Simulation summary

crystal & symmetry & functional & screening parameter μ [Å⁻¹] \\
\hline
Na2W2O7 & P-1 & a fit to the RPA's screening (on r²SCAN's bands) & 1.34 \\